Calculated properties

1. GaP, N$_{P}$–S$_{P}$ complex, charge 0, spin 1/2, about Cs symmetry, nucleus: Ga with 1 N at 2.05 Å, 2 P at 2.43 to 2.44 Å and 1 S at 2.59 Å, with the most spin: PBEsol on HSE06 geometries (remark: this charge is never the stable one; the isotropic part lacks core polarization) A$_{iso}$(⁶⁹Ga) 1606 MHz, dipolar hyperfine coupling T(⁶⁹Ga) (A∥ = A$_{iso}$ + 2T) 12.8 MHz
2. zinc-blende GaAs (F-43m), Te on As's site next to a vacancy of Ga, charge 0, spin 1, about C3v symmetry, nucleus: Ga with 4 As at 2.45 to 2.46 Å, 4.85 Å from the atom with the most spin, mean of 3 alike: PBEsol on HSE06 geometries (remark: the ground state is unsure; probably depends on the cell's size; the isotropic part lacks core polarization) A$_{iso}$(⁶⁹Ga) -5.01 MHz, dipolar hyperfine coupling T(⁶⁹Ga) (A∥ = A$_{iso}$ + 2T) 0.24 MHz
3. wurtzite GaN (P63mc), In on Ga's site next to Mn on Ga's site, charge 0, spin 2, about Cs symmetry, nucleus: Ga with 4 N at 1.94 Å, 3.26 Å from the atom with the most spin, mean of 2 alike: r2SCAN on HSE06 geometries (remark: the isotropic part lacks core polarization; in a test radical the isotropic part was over 25% off the all-electron value) A$_{iso}$(⁶⁹Ga) 12.8 MHz, dipolar hyperfine coupling T(⁶⁹Ga) (A∥ = A$_{iso}$ + 2T) 0.72 MHz
4. β-Ga$_2$O$_3$, Ca$_{Ga}$–Cl$_{O}$ complex, charge +1, spin 1/2, on the O site with 3 Ga at a mean 1.91 Å and the Ga site with 6 O at a mean 2.00 Å, about C1 symmetry, nucleus: Ga with 4 O at 1.81 to 1.91 Å, 1.91 Å from the atom with the most spin: DD-PBE0 on HSE06 geometries (remark: the isotropic part lacks core polarization) A$_{iso}$(⁶⁹Ga) -79.8 MHz, dipolar hyperfine coupling T(⁶⁹Ga) (A∥ = A$_{iso}$ + 2T) 2.22 MHz